Computed values

orthorhombic Ba7Se5S (Cmcm, orthorhombic) by r²SCAN+rVV10 => volume 36.8 Å³/atom
monoclinic ScSb2S4Br (C2/m, monoclinic) by r²SCAN+rVV10 => volume 24.8 Å³/atom